Compound & Space group & System & Method & Result \\
\hline
MgLaIrSi2 & I-4m2 & (100) surface, 6.2 Å film & N12 & electronic DOS in a window of about ±0.2 eV centered on the Fermi energy 0.700 states/eV per atom \\
Zr$_2$HfC$_3$(10-10) slab & No. 164 & 8.5 Å film & TM & electronic DOS in a window of about ±0.2 eV centered on the Fermi energy 0.579 states/eV per atom \\
InCaF$_6$(001) slab & No. 225 & 8.6 Å film & vdW-DF3-opt1 & electronic DOS in a window of about ±0.2 eV centered on the Fermi energy 2.280 states/eV per atom \\
Ni$_3$PdGeSi & No. 156 & - & r2SCAN-L & electronic DOS in a window of about ±0.2 eV centered on the Fermi energy 0.558 states/eV per atom \\
WCrFeAl & F-43m & - & OFR2 & electronic DOS in a window of about ±0.2 eV centered on the Fermi energy 0.817 states/eV per atom; average electron speed at the Fermi level 2.005 10⁵ m/s; spin polarisation near the Fermi level -88.77 %; maximum site-projected spin moment 0.799 Bohr magnetons \\
Al$_6$ZrSc$_2$(10-10) slab & No. 191 & 6.6 Å film & GGA-PBEsol & electronic DOS in a window of about ±0.2 eV centered on the Fermi energy 0.652 states/eV per atom \\
RuY$_2$Ca & - & (110)-oriented slab, about 10 Å thick (on the ordered crystal's own axes) & LDA & electronic DOS in a window of about ±0.2 eV centered on the Fermi energy 0.985 states/eV per atom \\
Pt3Ag2 & - & (0001) film, about 12 Å thick, with Ru for the outermost Pt & GGA-PBEsol & electronic DOS in a window of about ±0.2 eV centered on the Fermi energy 1.187 states/eV per atom; spin polarisation near the Fermi level 11.63 %; maximum site-projected spin moment 0.949 Bohr magnetons \\